Rb–Zr pair (neutral atoms, isolated), most stable electronic state found, E = 0 for the dissociated atoms | scalar-relativistic MP2 (remark: not checked against measurements) | pair interaction energy at an interatomic distance of 0.35 Å 6206.9 eV | pair interaction energy at an interatomic distance of 0.4 Å 4342.8 eV | pair interaction energy at an interatomic distance of 0.45 Å 3178.9 eV | pair interaction energy at an interatomic distance of 0.5 Å 2288.1 eV | pair interaction energy at an interatomic distance of 0.6 Å 1236.8 eV | pair interaction energy at an interatomic distance of 0.7 Å 733.6 eV
the gas-phase reaction AlH2Br → AlH + HBr | PBE0-D3(BJ) (remark: not checked against measurements; the saddle lies below the separated products) | enthalpy of activation at 298 K (one step) 261.9 kJ mol⁻¹ | entropy of activation at 298 K and 1 bar (one step) 11 J/(mol K)
N$_{2}$H$_{4}$ on Pt(111) | rev-vdW-DF2 (remark: this method missed its lab check on binding energies) | Gibbs adsorption energy within the harmonic approximation at 200 °C and 10 Pa -0.30 eV | Gibbs adsorption energy within the harmonic approximation at 300 °C and 10 Pa -0.06 eV | Gibbs adsorption energy within the harmonic approximation at 400 °C and 10 Pa 0.17 eV
heavily gallium-doped 3C-SiC (F-43m, doping concentration 1.8×10²¹ cm⁻³, 3.7% Si-site substitution), neutral dopants in a periodic supercell, undoped r2SCAN lattice parameters, without SOC | HSE06 on r²SCAN geometries (remark: not checked against measurements) | number of free holes per dopant atom 1 | theoretical forbidden energy gap of the dopant-free host 2.224 eV
Al$_{2}$O$_{3}$ (amorphous, F coverage 7.2 nm⁻²), etch step *AlF2 + HCl(g) → *AlF2-Cl + H (on 1 O) (HCl splitting its H-Cl bond), Al centre initially coordinated by F at 1.65 and 1.72 Å and by O at 1.79 and 1.82 Å, 1.11 nm² supercell | r²SCAN+rVV10 (remark: one patch of a glass that a learned potential made; one site of one small amorphous model; the surface is metastable, as it has a lower form) | HOMO level of the slab before the etch step (E$_{vac}$ = 0) -8.39 eV | pre-reaction lowest unoccupied energy level of the slab with respect to vacuum -3.91 eV | change in surface-normal dipole per cell at the TS vs. the pre-reaction surface (outward positive) -0.06 e Å
gas-phase dissociation MoO2(OMe)2 → MoO2(OMe) + OCH3 | CCSD(T)//ωB97X-D3(BJ) (remark: not checked against measurements; some of this molecule's thresholds have a large triples correction) | bond dissociation energy at 0 K 4.20 eV
reaction 1/2 [RhCl(PF3)2]2(g) + 1/3 NH3(g) → Rh(s) + 2 PF3(g) + 1/6 N2(g) + HCl(g) | RPBE//rev-vdW-DF2 (remark: this method missed its lab check, putting depositions too far uphill) | reaction energy (electronic) 1.18 eV | reaction free energy at 200 °C with each gas at 1 bar -0.79 eV | reaction free energy at 300 °C with each gas at 1 bar -1.14 eV | reaction free energy at 400 °C with each gas at 1 bar -1.49 eV
HfSe$_{2}$ bilayer with antiparallel layers shifting laterally from AbC AcB to AbC BaC stacking order, layers pressed together at 2 GPa, registry given from bottom to top, anions as capital letters | LDA (remark: not checked against measurements) | a (constrained to the monolayer lattice constant a$_{ML}$) 3.674 Å | change in the potential step ΔV = V(vacuum above) − V(vacuum below) -259.1 mV | switchable 2D polarization (half the absolute change in out-of-plane dipole moment per unit area) 1.147 pC/m | sliding energy barrier 24.03 meV per unit cell | sliding barrier per area ΔE/A 2.055 meV/Å^2 | interlayer shear strength 487 MPa
a free-standing (101) film of 5 cation layers cut from tetragonal (P42/nmc) Hf0.5Zr0.5O2, indexed on a 3.6 × 3.6 × 5.2 Å cell, Hf and Zr in alternate planes, with 1 NH3 taken up on each face per 45 Å² cell | r²SCAN+rVV10 (remark: the same calculation in HSE06 missed its lab check; it may have no barrier to the lower form; sensitive to the arrangement of H; only metastable; the k-mesh can miss a band edge) | bulk-based ionization potential (IP) of the surface with higher E$_{vac}$ 6.30 eV | E$_{vac}$ − E$_{VBM}$(bulk) on the side with the lower vacuum level 6.10 eV
wz-AlN with a cation-site Sc concentration of 41.7%, (0001)-oriented film at -3% biaxial strain, single Al$_{28}$Sc$_{20}$N$_{48}$ special quasirandom structure | LDA (remark: not checked against measurements) | unit-cell parameter a 3.203 Å | c-axis length 5.097 Å
quartz (silicon(IV) oxide) (P3$_{2}$21), iron incorporated on the silicon sublattice (Fe$_\text{Si}$), atoms exchanged with reservoirs of the pure elements | HSE06 (remark: a hybrid suits this metal reservoir poorly; not checked against measurements) | defect formation enthalpy with the Fermi energy at midgap 4.81 eV | preferred defect charge q with the electron chemical potential at mid-gap -1 e | formation energy at the VBM for charge state +1 5.93 eV | formation energy at the VBM for charge state 0 6.42 eV | formation energy at the VBM for charge state -1 8.71 eV | formation energy at the VBM for charge state -2 15.73 eV
cubic titanium(III) nitride (TiN) (Fm$\bar{3}$m), type A step edge (close-packed, square-microfaceted) on the nitrogen-terminated (111) face, unreconstructed single-layer step, vicinal (112) surface, terrace width 6.9 Å, most stable edge termination in PBEsol at mid-range chemical potentials, lowest-coordinated atom 3-fold N, deficit of 0.33 N atoms per period relative to bulk plus terraces | RPBE on rescaled PBEsol geometries (remark: the same calculation in r2SCAN+rVV10 missed its lab check; the unreconstructed terrace may be unstable against steps) | formation energy per step period at the center of the chemical potential range bounded by the pure elements -734 meV | step energy per unit length at chemical potentials midway between the pure-element limits -242.6 meV/Å | step formation energy per period in the Ti-rich limit (μ_Ti of pure Ti) -1246 meV | step formation energy per period in the N-rich limit (μ_N of pure N) -223 meV
SiF$_{2}$(CH$_{3}$)$_{2}$ on Ru(0001) | RPBE//rev-vdW-DF2 (remark: the same calculation in rev-vdW-DF2 missed its lab check) | adsorption energy (negative values indicate binding) 0.28 eV | energy of formation from CH$_{4}$(g), SiH$_{4}$(g), HF(g) and H$_{2}$(g) -1.59 eV
gas-phase reaction Hf(iPr)(NMe2)3 → HfH(NMe2)3 + propene | ωB97M-V//PBE0-D3(BJ) (remark: not checked against measurements) | enthalpy of reaction at 298 K 96.4 kJ mol⁻¹ | reaction Gibbs free energy at 298 K and 1 bar 47 kJ mol⁻¹ | reaction Gibbs free energy at 500 K and 1 bar 12 kJ mol⁻¹ | reaction Gibbs free energy at 700 K and 1 bar -24 kJ mol⁻¹
non-crystalline In–Ga–Zn oxide with [In]:[Ga]:[Zn] = 4:1:1, In atom (neighbours O at 2.06, 2.14, 2.14, 2.25 and 2.27 Å; H at 1.95 Å; nearest metal In at 3.20 Å; 1.95 Å from the defect) at an O vacancy holding two H (charge 0; as two H on metals; the missing O was bonded to 3 In and 1 Zn; nearest metals In at 2.1 Å, In at 2.1 Å, In at 2.1 Å, In at 3.3 Å and In at 3.8 Å) | HSE06 on r²SCAN geometries (remark: such values missed their lab check, which had only other elements; a learned potential made the glass; includes a lasting rearrangement of the glass) | ¹¹⁵In quadrupole coupling C_Q (eQV_zz/h) 78 MHz | electric field gradient asymmetry parameter 0.76
hydroxylated wurtzite-structure ZnO(0001) with 5.6 bridging OH per nm², following replacement of 1.8 OH per nm² with F, reaction OH(surface) + 1/2 F2(g) → F(surface) + 1/2 O2(g) + 1/2 H2(g), A = 1.08 nm² per surface cell | HSE06//r²SCAN+rVV10 (remark: not checked against measurements; the polar slab has an unscreened field) | ΔE$_{r}$ averaged over coverage from 0 to this value -0.81 eV